Calculated properties

orthorhombic IrRuFeW (Pmmm) by r²SCAN → heat of formation -0.07 eV atom⁻¹
tetragonal Mn4Nb3Ti (P4/mmm) by r²SCAN → V/N 13.9 A^3/atom
YFeCo2 (R-3m) by r²SCAN → V/N 14.9 A^3/atom
monoclinic Ag5Ca4Ge3 (Cm) by r²SCAN → resistivity × MFP, worst axis 109 ×10⁻¹⁶ Ω m²